crystal & symmetry & case & functional & remark & result \\
\hline
tetragonal CrB & I4$_{1}$/amd & at 10 gigapascals & vdW-DF-cx & - & average DOS within approximately ±0.2 eV of the Fermi level 0.492 states/eV per atom \\
intermetallic RuCu$_{8}$ & I4/mmm & - & WC & - & average DOS within approximately ±0.2 eV of the Fermi level 0.696 states/eV per atom \\
Nb & Im-3m & +1.6% biaxial strain in the (110) plane & DFT-HSE06 & - & average DOS within approximately ±0.2 eV of the Fermi level 1.238 states/eV per atom; mean Fermi velocity ⟨v$_{F}$⟩ 6.590 10⁵ m/s; strain energy -0.174 meV per atom; average in-plane stress (tensile positive) -1.174 GPa \\
intermetallic VPd$_{2}$ & Immm & - & DFT-PBEsol & - & average DOS within approximately ±0.2 eV of the Fermi level 0.814 states/eV per atom; mean Fermi velocity ⟨v$_{F}$⟩ 4.071 10⁵ m/s \\
intermetallic Zr$_{2}$AuGa$_{3}$ & R$\bar{3}$m & - & LDA (VWN) & - & average DOS within approximately ±0.2 eV of the Fermi level 0.523 states/eV per atom \\
CsTcF$_{6}$ (cesium technetium fluoride) & R$\bar{3}$m & - & optPBE-vdW & doubtful: the average over energy may be far from the value at the Fermi level itself, and can even change the other way & average DOS within approximately ±0.2 eV of the Fermi level 1.920 states/eV per atom \\
Pd2Cu2Ag3 & Cm & +2% biaxial strain in the (010) plane & DFT-PBEsol & - & average DOS within approximately ±0.2 eV of the Fermi level 0.306 states/eV per atom; strain energy 2.481 meV per atom; average in-plane stress (tensile positive) 1.065 GPa \\
ScPt$_{5}$Sb (scandium platinum antimonide) & P4/mmm & at 4.5 gigapascals & SCAN+rVV10 & - & average DOS within approximately ±0.2 eV of the Fermi level 0.176 states/eV per atom \\